## Pd2AuSn2 (P3m1)
DFT-r2SCAN results
unscreened free-electron (Drude) plasma energy: 5.14 eV
minimum unscreened plasma energy over polarizations: 4.05 eV
lowest plasmon energy: 12.59 eV
Q_LSP (−ε′/ε″) at 633 nm: 0.49
αs (opaque sample): 37 %
visible light transmittance of a 10 nm film: 25 %

## Sr3YFe2O9 (P-3m1)
r2SCAN+U results
unscreened free-electron (Drude) plasma energy: 2.23 eV
αs (opaque sample): 74 %
visible light transmittance of a 10 nm film: 75 %
spectral width of the hyperbolic regime: 0.00 eV
average interband ε₂ between 800 and 2500 nm: 5.0

## Au2Bi2Sb (R-3m)
r2SCAN+rVV10 results
unscreened free-electron (Drude) plasma energy: 8.37 eV
minimum unscreened plasma energy over polarizations: 7.98 eV
lowest plasmon energy: 10.35 eV
Q_LSP (−ε′/ε″) at 633 nm: 1.9
αs (opaque sample): 13 %
visible light transmittance of a 10 nm film: 16 %

## Pd9AuSb2 (P4/mmm)
DFT-r2SCAN results
unscreened free-electron (Drude) plasma energy: 2.74 eV
minimum unscreened plasma energy over polarizations: 2.30 eV
Q_LSP (−ε′/ε″) at 633 nm: 0.31
αs (opaque sample): 34 %
visible light transmittance of a 10 nm film: 18 %
spectral width of the hyperbolic regime: 0.00 eV

## MgHfZn2 (P4/mmm)
DFT-r2SCAN results
unscreened free-electron (Drude) plasma energy: 5.38 eV
minimum unscreened plasma energy over polarizations: 5.33 eV
lowest plasmon energy: 14.20 eV
Q_LSP (−ε′/ε″) at 633 nm: 0.04
αs (opaque sample): 39 %
visible light transmittance of a 10 nm film: 28 %

## MnCo3N (Pm-3m)
DFT-r2SCAN results
unscreened free-electron (Drude) plasma energy: 2.95 eV
lowest plasmon energy: 12.95 eV
αs (opaque sample): 52 %
visible light transmittance of a 10 nm film: 22 %
average interband ε₂ between 800 and 2500 nm: 15

## Sc3Ni2Ru (P4/mmm)
DFT-r2SCAN results
unscreened free-electron (Drude) plasma energy: 4.60 eV
lowest plasmon energy: 12.64 eV
Q_LSP (−ε′/ε″) at 633 nm: 0.18
αs (opaque sample): 42 %
visible light transmittance of a 10 nm film: 41 %
spectral width of the hyperbolic regime: 0.00 eV

## Nb6Mn5Ru (Immm)
DFT-r2SCAN results
unscreened free-electron (Drude) plasma energy: 4.80 eV
minimum unscreened plasma energy over polarizations: 4.64 eV
lowest plasmon energy: 10.81 eV
αs (opaque sample): 40 %
visible light transmittance of a 10 nm film: 9 %
spectral width of the hyperbolic regime: 0.00 eV